GGA-PBEsol gives a (110)-oriented film of Pd2AgGa (~8 Å thick, outermost Ag replaced by Cu) a mean nearest-neighbor separation of 2.557 Å, a separation of the outermost nuclei along the surface normal of 6.535 Å and a distance from a substituent to the closest unsubstituted atom of the slab of 2.614 Å.